compound  case  method  result
gaseous PdCp⁻  singlet, rearranged, anion of: (cyclopentadienyl)palladium  ωB97X-D3(BJ)  Hirshfeld partial charge on palladium -0.01 e
gaseous PdCl  name: palladium monochloride  ωB97X-D3(BJ)  Hirshfeld partial charge on palladium 0.47 e; Hirshfeld partial charge on chlorine -0.47 e; Hirshfeld spin density on Pd 0.86; Hirshfeld spin density on Cl 0.14